ωB97M-V//ωB97X-D3(BJ) predicts that the gas-phase fragmentation [ScI₂(OH)]⁺ (rearranged structure) → [ScI(OH)]⁺ + I (remark: not checked against measurements) has a dissociation energy at 0 K of 1.25 eV.

ωB97M-V//ωB97X-D3(BJ) predicts that the gas-phase dissociation MeCpH⁺ → C6H7⁺ (SMILES [CH2]C1=CC=CC1) + H (parent molecule: 1-methylcyclopentadiene) (remark: not checked against measurements) has a dissociation energy at 0 K of 2.53 eV.

ωB97M-V//ωB97X-D3(BJ) predicts that the reaction GaH₃(AsH₃)⁺(g) → GaH₂(AsH₃)(g) + H⁺(g) (remark: not checked against measurements) has a dissociation energy at 0 K of 7.69 eV.

ωB97M-V//ωB97X-D3(BJ) predicts that the gas-phase dissociation AlCl2(dmp)⁺ → AlCl2⁺ + dmp (dmp: 3-dimethylaminopropyl) (remark: not checked against measurements) has a dissociation energy at 0 K of 4.21 eV.

ωB97M-V//ωB97X-D3(BJ) predicts that the reaction MoF₄⁺(g) → MoF₃(g) + F⁺(g) (remark: not checked against measurements) has a dissociation energy at 0 K of 12.36 eV.

ωB97M-V//ωB97X-D3(BJ) gives the reaction WSF₂⁺(g) → WF₂(g) + S⁺(g) (remark: not checked against measurements; a ground state's spin is unsure) a dissociation energy at 0 K of 6.65 eV.

ωB97M-V//ωB97X-D3(BJ) predicts that the reaction SbCl₂I⁺(g) → SbCl₂(g) + I⁺(g) (remark: not checked against measurements) has a dissociation energy at 0 K of 2.78 eV.

ωB97M-V//ωB97X-D3(BJ) gives the gas-phase dissociation SiCl2(NCO)⁺ → SiCl2 + NCO⁺ (remark: not checked against measurements) a dissociation energy at 0 K of 7.14 eV.

ωB97M-V//ωB97X-D3(BJ) gives the gas-phase dissociation Rh(acac)(chd)⁺ → Rh(chd) + acac⁺ (rearranged) (acac: acetylacetonato, chd: 1,3-cyclohexadiene) (remark: not checked against measurements) a dissociation energy at 0 K of 5.73 eV.

ωB97M-V//ωB97X-D3(BJ) gives the gas-phase dissociation Ti(iPr)(OMe)3⁻ → Ti(iPr)(OMe)2 + OCH3⁻ (remark: not checked against measurements) a dissociation energy at 0 K of 3.26 eV.

ωB97M-V//ωB97X-D3(BJ) predicts that removal of a neutral OH fragment from InH(OH)⁺ in vacuum to leave InH⁺ (remark: not checked against measurements) has a dissociation energy at 0 K of 3.35 eV.

ωB97M-V//ωB97X-D3(BJ) predicts that the gas-phase dissociation PO2Br⁻ → PO2 + Br⁻ (remark: not checked against measurements) has a dissociation energy at 0 K of 1.77 eV.